1. reduced-density amorphous InGaZnO₄ (ρ = 5.53 g cm⁻³), O atom (neighbours Ga at 1.81 Å (which has 4 O), Ga at 1.86 Å (3 O), In at 2.14 Å (6 O); 3.06 Å from the defect) at an O vacancy (charge 0; the missing O was bonded to 1 Ga and 2 Zn; nearest metals Ga at 1.4 Å, Zn at 1.8 Å, Ga at 2.9 Å, Zn at 3.1 Å and Ga at 3.8 Å): HSE06 on r²SCAN geometries (remark: such values missed their lab check; a learned potential made the glass) nuclear quadrupole coupling constant C_Q of ¹⁷O 5.39 MHz, electric field gradient asymmetry parameter 0.52